Calculated properties

* AgMo3 (space group Cmmm, No. 65), V(Ag)^{×}, 36 atoms per supercell: SOGGA DOS near E_F (about ±0.4 eV) 0.727 states/eV per atom
* AlGa3Hf8N4 (space group R-3m, No. 166): PBEsol DOS near E_F (about ±0.4 eV) 0.331 states/eV per atom, mixing energy relative to Hf2GaN and Hf2AlN in the R-3m structure 3.350 meV per atom
* ordered Zr0.5Ti0.5Zn2 (space group F-43m, No. 216): optB88-vdW DOS near E_F (about ±0.4 eV) 0.695 states/eV per atom, spin polarization near the Fermi level -18.04 %, largest local spin magnetic moment μ_spin 1.092 μB
* HfTi3Al2 (space group P-3m1), Nb substituting for Hf, 1 in 6: r2SCAN DOS near E_F (about ±0.4 eV) 0.903 states/eV per atom
* Se12Ta7 (space group C2/m, No. 12), P(Se) (site 2 of 4), substituted fraction x = 1/24: rVV10 DOS near E_F (about ±0.4 eV) 0.557 states/eV per atom
* TaCu2 (space group P6/mmm), Nb substituting for Ta, 1 in 12: r2SCAN DOS near E_F (about ±0.4 eV) 0.315 states/eV per atom
* Al4Ca5 (space group C2/m, No. 12): HSE06 DOS near E_F (about ±0.4 eV) 0.552 states/eV per atom
* Au16Fe2Ti9 (space group C2/m, No. 12), well-separated dopants: optB88-vdW DOS near E_F (about ±0.4 eV) 0.512 states/eV per atom
* AlIr3V2 (space group P4/mmm, No. 123): rVV10 DOS near E_F (about ±0.4 eV) 0.780 states/eV per atom
* NiPb3Y5 (space group P63/mcm, No. 193), Ag(Ni), substituted fraction x = 1/4: PBEsol DOS near E_F (about ±0.4 eV) 0.754 states/eV per atom
* Ga2MgRuSc4 (space group R-3m, No. 166), V(Sc)^{×} (14-fold site), 32 atoms per supercell: PBEsol DOS near E_F (about ±0.4 eV) 0.502 states/eV per atom
* As3Nb4P3Ta2 (space group Cm, No. 8), V(Ta)^{×} (next to 2 As and 4 P), 36 atoms per supercell: PBEsol DOS near E_F (about ±0.4 eV) 0.411 states/eV per atom
* Nb14PtSn (space group Cmmm, No. 65), V(Nb)^{×} (site 3 of 6), 32 atoms per supercell: PBEsol DOS near E_F (about ±0.4 eV) 1.048 states/eV per atom
* Co5Ga3Sn2 (space group P21/m, No. 11), Sn(i)^{×}, 40 atoms per supercell: BEEF-vdW DOS near E_F (about ±0.4 eV) 0.959 states/eV per atom
* As3MgRh6Si (space group P-6m2, No. 187), V(As)^{×}, 33 atoms per supercell: HSE06 DOS near E_F (about ±0.4 eV) 0.340 states/eV per atom
* Sb3Sc4Se (space group Cmmm, No. 65), Sn(Sb) (site 1 of 2), substituted fraction x = 1/12: HSE06 DOS near E_F (about ±0.4 eV) 0.225 states/eV per atom